DFT results

Within r2SCAN+rVV10, LaZrSb3 (Pbcm) is found to have an average atomic basin volume of lanthanum from Bader analysis of 23.6 Å³, an average atomic basin volume of zirconium from Bader analysis of 16.1 Å³ and an average atomic basin volume of antimony from Bader analysis of 33.8 Å³.
MnSrS2 (No. 14) was studied in r²SCAN, where its dNN(Mn–S) equals 2.37 Å and its dNN(Sr–S) equals 3.01 Å.
Within r2SCAN+rVV10, ScCuBaTe2S (No. 63) is found to have a 44 component of the elastic stiffness tensor in Voigt notation of 36.5 GPa, a 55 component of the elastic stiffness tensor in Voigt notation of 28.3 GPa and a 66 component of the elastic stiffness tensor in Voigt notation of 37.3 GPa.
Within r2SCAN+rVV10, EuTlI3 (No. 63) is found to have an electron m* (∥ a) of 0.31 m_e, an electron effective mass along the b axis of 0.69 m_e and a me*[001] of 0.90 m_e.
Within r²SCAN, SnHfAg2 (No. 123) is found to have a Vzz at the Ag nucleus of 4.27 ×10²¹ V/m², an Ag quadrupolar asymmetry parameter ηQ of 0.25, a Vzz at the Hf nucleus of 5.83 ×10²¹ V/m², a Hf quadrupolar asymmetry parameter ηQ of 0.00, a size of the Hf NMR quadrupolar coupling CQ of 475 MHz and a position of the highest-frequency peak in the hafnium NQR spectrum of 102 MHz.
Within r²SCAN, Os3PbBa2O12 (No. 8) is found to have a computed electronic band gap of 0.00 eV.
Within r²SCAN, Zr5Ge2Bi2 (No. 64) is found to have a size of the Bi NMR quadrupolar coupling CQ of 185 MHz and a position of the highest-frequency peak in the bismuth NQR spectrum of 30.4 MHz.
PbTl4Se3 (No. 130) was studied in r2SCAN+rVV10, where its m* of holes parallel to the (001) plane equals 0.42 m_e and its effective mass of holes in the c direction equals 0.15 m_e.
Within r²SCAN, SnRh3Ti2 (No. 164) is found to have an interband contribution to ε2 at 0.5 eV of 74, an interband contribution to ε2 at 0.75 eV of 45, an interband contribution to ε2 at 1 eV of 22, an interband contribution to ε2 at 1.25 eV of 20, an interband contribution to ε2 at 1.5 eV of 19 and an interband contribution to ε2 at 2 eV of 17.
Sc4As3S (No. 65) was studied in r²SCAN, where its 11 component of the elastic stiffness tensor in Voigt notation equals 177 GPa, its 12 component of the elastic stiffness tensor in Voigt notation equals 34.9 GPa, its 13 component of the elastic stiffness tensor in Voigt notation equals 70.3 GPa, its 22 component of the elastic stiffness tensor in Voigt notation equals 216 GPa, its 23 component of the elastic stiffness tensor in Voigt notation equals 35.9 GPa and its 33 component of the elastic stiffness tensor in Voigt notation equals 177 GPa.
Within r²SCAN, NiTiSc (No. 62) is found to have a volume-normalised absorption cross-section of a small spherical particle in water over 400–700 nm of 13 μm²/μm³ and a volume-normalised absorption cross-section of a small spherical particle in water over 700–1350 nm of 4.9 μm²/μm³.
Within r2SCAN+rVV10, Na2Ca3Cl8 (C2/m) is found to have a dNN(Na–Cl) of 2.66 Å and a dNN(Ca–Cl) of 2.68 Å.
Within r²SCAN, La6Zr8F47 (C2) is found to have a net magnetization of 0.00 μB/atom.
The 189Os nuclear gamma resonance (NGR) spectrum of OsNaCl5 (No. 15) was studied in r2SCAN+rVV10, where its osmium isomer shift δIS (rel. to Ir-189 source) equals 1.00 mm/s.
Within r²SCAN, AlPt2Sr2 (No. 15) is found to have a Vzz at the Sr nucleus of 7.80 ×10²¹ V/m², a Sr quadrupolar asymmetry parameter ηQ of 0.93, a size of the Sr NMR quadrupolar coupling CQ of 57.5 MHz, a position of the highest-frequency peak in the strontium NQR spectrum of 8.89 MHz, a Vzz at the Al nucleus of -1.89 ×10²¹ V/m² and an Al quadrupolar asymmetry parameter ηQ of 0.46.
Within r²SCAN, Mn2LaSi3 (No. 63) is found to have a maximum spin moment within an atomic sphere of 2.25 Bohr magnetons and a min E(other magnetic orders) − min E(altermagnetic orders) of -366 meV per magnetic atom.